Computed values

Pd3PtZn2 (P4/mmm) / PBEsol / C33 223.7 GPa / C44 101.8 GPa / Poisson's ratio (Hill) 0.344 / polycrystalline longitudinal sound velocity 4.709 km/s / aggregate shear-wave velocity VS 2.297 km/s / Debye temperature from elastic constants 318.7 K